At the DFT-r2SCAN level, Cu3AuSn6 (R-3m) (under uniaxial strain of -3% in the [0001] direction, other dimensions fixed) shows an average DOS within approximately ±0.2 eV of the Fermi level of 0.364 states/eV per atom, an E(ε) − E(0) of 8.112 meV/atom and a σ (uniaxial, tension positive) of -4.115 GPa.

According to DFT (LDA), CuMn2Se4 (C2/m) (remark: doubtful: the result may owe much to the strain of another method's geometry) has an average DOS within approximately ±0.2 eV of the Fermi level of 0.719 states/eV per atom, a DOS spin polarization near EF of -5.80 % and a maximum local spin moment of 3.251 Bohr magnetons.

According to DFT-HSE06, Re7Fe (Fm-3m) has an average DOS within approximately ±0.2 eV of the Fermi level of 0.537 states/eV per atom, a DOS spin polarization near EF of -4.89 % and a maximum local spin moment of 2.890 Bohr magnetons.

At the SCAN level, InS (F-43m) (at a pressure of 1.5 GPa) shows an average DOS within approximately ±0.2 eV of the Fermi level of 0.589 states/eV per atom, a Fermi-surface average of vF of 4.586 10⁵ m/s and a relative enthalpy ΔH vs. the I4/mmm polymorph of 415.2 meV/atom.

At the DFT-HSE06 level, NbAl8 (I4/mmm) shows an average DOS within approximately ±0.2 eV of the Fermi level of 0.460 states/eV per atom.

At the MN15-L level, WRhNi2 (I4/mmm) (-1.5% (100) biaxial strain) (remark: doubtful: the average over energy may be far from the value at the Fermi level itself, and can even change the other way) shows an average DOS within approximately ±0.2 eV of the Fermi level of 0.647 states/eV per atom.

According to DFT-PBEsol, NiSi2 (Fm-3m) has an average DOS within approximately ±0.2 eV of the Fermi level of 0.300 states/eV per atom, a Fermi-surface average of vF of 6.602 10⁵ m/s, a GH of 51.73 GPa, an E_Hill of 140.0 GPa, an elastic constant C11 of 198.9 GPa and an elastic constant C12 of 138.8 GPa.

According to optB88-vdW, cubic perovskite SrNbO3 (Pm-3m) has an average DOS within approximately ±0.2 eV of the Fermi level of 0.246 states/eV per atom.

At the DFT-r2SCAN level, PtCu (Cmmm) shows an average DOS within approximately ±0.2 eV of the Fermi level of 0.639 states/eV per atom and a relative total energy (Pmmn phase taken as zero) of -6.62 meV/atom.

According to DFT (LDA), VCu (P4/mmm) (constrained to the VPt lattice) has an average DOS within approximately ±0.2 eV of the Fermi level of 1.325 states/eV per atom and a Fermi-surface average of vF of 3.271 10⁵ m/s.

According to HSEsol+SOC, CaLaSe2 (P4/mmm) (+1.5% (001) biaxial strain, out-of-plane dimension fixed) has an average DOS within approximately ±0.2 eV of the Fermi level of 0.255 states/eV per atom, a Fermi-surface average of vF of 8.848 10⁵ m/s, an E(ε) − E(0) of 6.645 meV/atom and an average in-plane normal stress (+ tensile, − compressive) of 2.550 GPa.

At the DFT-r2SCAN level, PrAuO3 (R-3c) shows an average DOS within approximately ±0.2 eV of the Fermi level of 1.173 states/eV per atom, a DOS spin polarization near EF of 84.28 % and a maximum local spin moment of 1.851 Bohr magnetons.

According to DFT-PBEsol, La4PdAg3 (Pmm2) (+1.5% (001) biaxial strain, out-of-plane dimension fixed) has an average DOS within approximately ±0.2 eV of the Fermi level of 0.996 states/eV per atom, an E(ε) − E(0) of 4.318 meV/atom and an average in-plane normal stress (+ tensile, − compressive) of 1.665 GPa.

At the vdW-DF-C09 level, Y2Ni2Ga3 (C2/m) (+1.5% shear, axes [010] and [001]) shows an average DOS within approximately ±0.2 eV of the Fermi level of 0.713 states/eV per atom.

According to r2SCAN+rVV10, Ba2PtNi3 (R-3m) has an average DOS within approximately ±0.2 eV of the Fermi level of 0.448 states/eV per atom.

According to WC, Na4Si3Ge (Pmm2) (+1% (010) biaxial strain, out-of-plane dimension fixed) has an average DOS within approximately ±0.2 eV of the Fermi level of 0.268 states/eV per atom.

According to WC, YNb2Al4 (I4/mmm) has an average DOS within approximately ±0.2 eV of the Fermi level of 0.557 states/eV per atom.

According to DFT-r2SCAN, Rh2Pd3 (R-3m) (-0.8% [1-100] uniaxial strain) has an average DOS within approximately ±0.2 eV of the Fermi level of 1.680 states/eV per atom, an E(ε) − E(0) of 0.724 meV/atom and a σ (uniaxial, tension positive) of -1.798 GPa.

According to DFT-PBEsol, MoRh (P4/mmm) (-2.4% (001) biaxial strain, out-of-plane dimension fixed) has an average DOS within approximately ±0.2 eV of the Fermi level of 0.505 states/eV per atom, a Fermi-surface average of vF of 7.618 10⁵ m/s, an E(ε) − E(0) of 37.14 meV/atom and an average in-plane normal stress (+ tensile, − compressive) of -18.49 GPa.

According to DFT (LDA), PdCu5Sn2 (Pmm2) has an average DOS within approximately ±0.2 eV of the Fermi level of 0.307 states/eV per atom.

At the DFT-PBEsol level, Sr2Pd3Ag4 (Fmmm) shows an average DOS within approximately ±0.2 eV of the Fermi level of 0.321 states/eV per atom.

According to OFR2, PdAg6 (R-3m) (at a pressure of 10 GPa) has an average DOS within approximately ±0.2 eV of the Fermi level of 0.260 states/eV per atom.

At the MS-B86bl level, AgCu3 (Pmmn) shows an average DOS within approximately ±0.2 eV of the Fermi level of 0.301 states/eV per atom.

At the DFT-HSE06 level, In4PSb3 (R3m) (-1.5% [0001] uniaxial strain) shows an average DOS within approximately ±0.2 eV of the Fermi level of 0.025 states/eV per atom.